1. HgTl2SiTe4 (space group I-42m): LDA (remark: doubtful: it includes the strain energy of another functional's geometry) energy of formation -0.2 eV/atom